[DFT (r2SCAN)] Cd5ZnSSe5 [P3m1], (0001) plane strained biaxially by -3% (remark: doubtful: two programs disagree under PBEsol): strain-induced change in total energy = 14.12 meV per atom
[vdW-DF-cx] SrNiRuGe2 [I-4m2], +1.6% biaxial (100) strain at constant perpendicular cell length: density of states N(E) averaged over approximately E_F ± 0.2 eV = 0.397 states/eV per atom
[hybrid DFT (HSE06)] CuGaSnSe4 [I-4], (001) plane strained biaxially by -2%: V/N = 24.8 A^3/atom
[DFT-PBEsol] UFeS3 [Cmcm]: formation enthalpy = -1.03 eV per atom